{"formula": "tetragonal ZnAg2Sr5", "sg": "I4/mcm", "xc": "r²SCAN", "E_f [eV/atom]": -0.2}